Computed values

At the GGA-PBE level, PbTi2SnO6 (space group P4/mmm) (remark: doubtful) shows a m_e* of 0.68 m_0.

According to GGA-PBEsol, rock-salt ScP (space group Fm-3m, No. 225) has a bulk modulus B of 104 GPa.

At the WC level, ε-FeSi ((111) biaxial strain, ε = -0.5%) (remark: doubtful: the gap is so narrow that the bands may be crossed or inverted) shows a calculated E_g of 0.1 eV. In experiments on unstrained FeSi (B20, P213), the band gap is 0.06 eV (approximate value).

According to r²SCAN, NiAg (space group R-3m, No. 166) has an enthalpy of formation of 0.3 eV/atom.